First-principles data

compound; symmetry; system; functional; remark; result
Mg7Y3Ru; P63/mmc, #194; substitutional iridium on the ruthenium site (Ir_{Ru}), 1 in 4; DFT-PBEsol; -; density of states within about 0.4 eV of the Fermi level 0.659 states/eV per atom
ScTeSe; Cmcm, #63; (010) surface plane, 14.5 Å film; DFT-PBEsol; -; work function 6.03 eV
Nb2Mo3Si10; Fmmm, #69; -; DFT-PBEsol; -; volume 13.7 Å³/atom
AuSbS2; P-1, #2; (010) surface plane, 11.6 Å film; PET-MAD-S 1.6 (machine-learned potential); -; surface energy 0.33 J/m2
BeCdZnTe3; P3m1, #156; -; WC; -; hole mass (harmonic mean over directions) 0.242 m_e
MoFe4; I4/m, #87; -; DFT (r2SCAN); doubtful; "lattice constant a 6.494 Å; lattice constant c 2.930 Å; density 8.581 g/cm³; mean distance to the nearest neighbour 2.502 Å; shortest distance between two atoms 2.488 Å"
beta-MoB; -; (100) surface plane, 9.4 Å film; DFT (r2SCAN); -; work function 4.37 eV
W5TaMo3; Imm2, #44; -; MACE-MPA-0 (machine-learned potential); -; "shear modulus (Hill average) 136.0 GPa; Young's modulus (Hill average) 360.3 GPa; highest zone-centre vibration of the computed cell 245.1 cm⁻¹; energy of mixing from W5Mo4 and W5Ta4 in the I4/mmm structure -39.83 meV/atom; Poisson's ratio (Hill average) 0.325; longitudinal speed of sound in a polycrystal 5.752 km/s"
Ti3MoPt; Cmcm; -; EAM (force field); -; "shear modulus (Hill average) 50.93 GPa; Young's modulus (Hill average) 138.1 GPa; Poisson's ratio (Hill average) 0.356; longitudinal speed of sound in a polycrystal 5.148 km/s; transverse speed of sound in a polycrystal 2.434 km/s; elastic Debye temperature 318.4 K"
HfTaSi; P4/nmm, #129; (100) surface plane, 11.3 Å film; hybrid DFT (HSE06); -; calculated band gap 0.00 eV
ZrTaSn2Se8; P2/m; neutral Sn vacancy, 36-atom cell, from the pure elements; rVV10; doubtful: the cell, or its vacuum, may be too small for this result; formation energy 2.24 eV
Ga4Al3N3P4; Cm, #8; substitutional carbon on the nitrogen site (C_{N}) (next to 4 Al), 1 in 9; hybrid DFT (HSE06); -; calculated gap between filled and empty levels 0.000 eV
ordered TaW0.5Mo0.5; P4/mmm, #123; -; BEEF-vdW; doubtful: it includes the strain energy of another functional's geometry; formation energy -0.14 eV/atom
Sc2V2GeSi; P4mm, #99; neutral antisite scandium on the vanadium sublattice (Sc_{V}), 24-atom cell; DFT (LDA); -; "density of states within about 0.4 eV of the Fermi level 0.876 states/eV per atom; net spin moment of the cell 0.000 μB; largest spin moment on one atom 0.000 μB"
ordered NaCl0.8Br0.2; C2/m, #12; (110) surface plane, 3.8 Å film; DFT (r2SCAN); -; calculated band gap 4.84 eV
Sc3In3Ga2N8; C2/m; neutral Ga-on-In antisite (site 1 of 2), 48-atom cell, from the pure elements; hybrid DFT (HSE06); doubtful: it includes the strain energy of another functional's geometry; formation energy -0.64 eV
Zr2PtGa2; P4/mbm, #127; (100) surface plane, 9.7 Å film; hybrid DFT (HSE06); doubtful: it includes the strain energy of another functional's geometry; surface energy 2.06 J/m2
UCu2As2; P-3m1, #164; neutral copper vacancy defect (Vac_{Cu}), 30-atom cell; hybrid DFT (HSE06); -; "density of states within about 0.4 eV of the Fermi level 0.178 states/eV per atom; spin polarisation near the Fermi level 31.21 %; net spin moment of the cell 11.07 μB; largest spin moment on one atom 1.889 μB"
HfTi4Mo3Si8; Pmm2; Ge substituting for Si (site 2 of 4), 1 in 16; DFT-PBEsol; -; density of states within about 0.4 eV of the Fermi level 0.569 states/eV per atom
Au4CuGa; Cmmm, #65; -; PET-MAD-S 1.6 (machine-learned potential); -; volume 16.2 Å³/atom
Ni3Co4Ru; P4/mmm; -; DFT-PBEsol; -; net magnetic moment 0.91 μB/atom
MnFe6Al5; -; slab cut parallel to the (010) plane, about 12 Å thick ({110} on the underlying cubic axes), with Mg for the outermost Al; DFT-PBEsol; -; "mean distance to the nearest neighbour 2.411 Å; height between the outermost atoms 12.19 Å; distance from a replaced site to the nearest atom of the rest of the film 2.660 Å"
CrMnIrSi; F-43m, #216; substitutional nickel on the silicon site (Ni_{Si}), 1 in 8; r2SCAN+rVV10; -; substitution energy 0.32 eV
hexagonal K3Bi; P63/mmc, #194; (0001) surface plane, 16.3 Å film; hybrid DFT (HSE06); -; "mean distance to the nearest neighbour 3.618 Å; distance between the film's outermost nuclei 14.58 Å; shortest distance between two atoms 3.573 Å"